Simulation summary

ZrYO2N (Ibca) by r2SCAN => volume 14.0 Å3/atom
TaOI2Br (Cm) by r2SCAN+rVV10 => enthalpy of formation -1.38 eV atom⁻¹
Al3Zn5Cu2Ni8Ta2 (P4mm) by r2SCAN => magnetic moment 0.00 μ_B/atom
BiMo2O7 (Pnma) by r2SCAN+rVV10 => density ρ 6.29 g/cc, formation energy with respect to competing phases -2 meV per atom, cohesion energy 5.43 eV atom⁻¹, N(E_F) 0.12 per eV per atom
Mo2BaO6 (R3m) by r2SCAN => largest atom-resolved magnetic moment 0.54 Bohr magnetons, saturation magnetization 0.17 T, magnitude of the spin polarization at the Fermi level 100 %, E(lowest non-FM order) − E(FM) 5 meV per magnetic atom
Sr4Y2(Se2)(P2Se6)Se4 (P-1) by r2SCAN => enthalpy of formation -1.48 eV atom⁻¹
Sn2Sc2O5 (P4bm) by r2SCAN+rVV10 => magnetic moment 0.00 μ_B/atom
Co2AgO4 (C2/m) by r2SCAN+U => volume 10.7 Å3/atom
MoZn2SrN4 (Pmn2_1) by r2SCAN => enthalpy of formation -0.60 eV atom⁻¹
Ni2CoP (P6_3cm) by r2SCAN+rVV10 => largest atom-resolved magnetic moment 1.26 Bohr magnetons, saturation magnetization 0.00 T, magnitude of the spin polarization at the Fermi level 0.00 %, E(lowest non-FM order) − E(FM) -13 meV per magnetic atom
Br2O5 (P2_1/c) by HSE06 => calculated energy gap 3.73 eV
InGeRuO6 (P312) by r2SCAN => calculated energy gap 1.03 eV